First-principles data

Calculations on cubic LaPt4Ag (F-43m, no. 216) with MS0 yield a N(E) within ~0.4 eV of EF of 0.591 states/eV per atom.

Calculations on a neutral titanium-on-tantalum antisite in tetragonal TiTaCo2 (P4/mmm, no. 123) (32-atom simulation cell) with AM05 yield a N(E) within ~0.4 eV of EF of 0.867 states/eV per atom.

With SCAN, we obtain for SnGe7 (C2/m) a N(E) within ~0.4 eV of EF of 0.044 states/eV per atom.

Calculations on orthorhombic Nb10Se3O (Amm2, no. 38) with r²SCAN+D3(BJ) yield a N(E) within ~0.4 eV of EF of 0.672 states/eV per atom.

Calculations on rhombohedral lithium ytterbium sulfide (LiYbS2) (R-3m, no. 166) with r²SCAN yield a N(E) within ~0.4 eV of EF of 2.636 states/eV per atom.

Calculations on a neutral calcium monovacancy in trigonal Ca2LaGa6 (P-31m, no. 162) (54-atom simulation cell) with LDA (remark: doubtful: the cells may differ in a second way, such as a distortion that only some of them made, so their differences needn't come from the stated change) yield a N(E) within ~0.4 eV of EF of 0.498 states/eV per atom.

Calculations on Co substituting for Ni in TiTaNiAu (P4mm) (1 in 8) with PBEsol yield a N(E) within ~0.4 eV of EF of 0.556 states/eV per atom.

With HSE06, we obtain for a neutral Ni vacancy in La2Ni2GeSi (P4mm) (24-atom cell) a N(E) within ~0.4 eV of EF of 0.589 states/eV per atom.

With r²SCAN+rVV10, we obtain for a copper-on-iron substitution in tetragonal Fe2AlSi (P4/mmm, no. 123) (1 out of 16) a N(E) within ~0.4 eV of EF of 0.634 states/eV per atom.

With PBEsol, we obtain for a calcium-on-yttrium substitution (next to 6 Ag and 4 Au) in tetragonal Y2AuAg3 (P4mm, no. 99) (1 out of 8) a N(E) within ~0.4 eV of EF of 0.372 states/eV per atom.

Calculations on a neutral tantalum-on-niobium antisite (site 1 of 3) in monoclinic ordered HfTa0.25Nb0.75N2 (Pm, no. 6) (32-atom simulation cell) with r²SCAN-L yield a N(E) within ~0.4 eV of EF of 0.263 states/eV per atom.

Calculations on hexagonal SrPt3Ga2 (P6/mmm, no. 191) with HSE06 (remark: doubtful) yield a N(E) within ~0.4 eV of EF of 0.172 states/eV per atom.